Calculated properties

Cr3F8 (space group Pm)
functional: r2SCAN+U
net magnetic moment: 0.00 μB/atom

K₃LaSb₂ (space group P2₁/m, No. 11)
functional: r²SCAN
net magnetic moment: 0.00 μB/atom

CuMn₆P₅Rb₂ (space group I4mm, No. 107)
functional: r²SCAN
net magnetic moment: 0.00 μB/atom

AlCs₂F₆Na (space group Fm3̄m, No. 225)
functional: HSE06
net magnetic moment: 0.00 μB/atom

CoRh (space group P6₃/mmc, No. 194)
functional: PBEsol
net magnetic moment: 0.00 μB/atom

BCa₂FN₂ (space group R3̄m, No. 166)
functional: r²SCAN
net magnetic moment: 0.00 μB/atom

Bi₂Cu₇S₇ (space group P3m1, No. 156)
functional: r²SCAN
net magnetic moment: 0.00 μB/atom

bismuth indate (BiInO₃) (space group R3c, No. 161)
functional: r2SCAN+U
net magnetic moment: 0.00 μB/atom

CsF₆Pb₂Tl (space group Pmc2₁, No. 26)
functional: r2SCAN+rVV10
net magnetic moment: 0.00 μB/atom

Na3Cu2O4 (space group P21/c)
functional: r²SCAN
net magnetic moment: 0.00 μB/atom

Fe₂O₅Sr₃ (space group Cmmm, No. 65)
functional: r2SCAN+U
net magnetic moment: 0.00 μB/atom

AuCl₆Y (space group C2, No. 5)
functional: r²SCAN
net magnetic moment: 0.00 μB/atom

Lu₂Rh₁₅Ru₂ (space group R3̄m, No. 166)
functional: r²SCAN
net magnetic moment: 0.00 μB/atom

silver metaphosphate (AgPO₃) (space group I4₁, No. 80)
functional: PBE
net magnetic moment: 0.00 μB/atom

KCoCl3 (space group Pm-3m)
functional: r2SCAN+U
net magnetic moment: 0.00 μB/atom

CaF₆Sn₂ (space group Ibam, No. 72)
functional: PBE
net magnetic moment: 0.00 μB/atom

DyAuGa (space group Pnma)
functional: PBE
remark: 4f moments left out
net magnetic moment: 0.00 μB/atom

AsP₂Sc₄ (space group R3̄m, No. 166)
functional: r²SCAN
net magnetic moment: 0.00 μB/atom

yavapaiite-type KO₈S₂Ti
functional: r2SCAN+U
remark: the magnetic order is undecided
net magnetic moment: 0.00 μB/atom

Gd(NO3)(OH)2 (space group P21)
functional: r2SCAN+rVV10
net magnetic moment: 0.00 μB/atom

lanthanum lutetium oxide (LaLuO₃) (space group R3c, No. 161)
functional: HSE06
net magnetic moment: 0.00 μB/atom

La₂MnO₆Pd (space group R3̄, No. 148)
functional: r2SCAN+U
net magnetic moment: 0.00 μB/atom

palladium trichloride (PdCl₃) (space group Immm, No. 71)
functional: r2SCAN+rVV10
net magnetic moment: 0.00 μB/atom

Be₂CrF₇ (space group R3̄, No. 148)
functional: r2SCAN+U
net magnetic moment: 0.30 μB/atom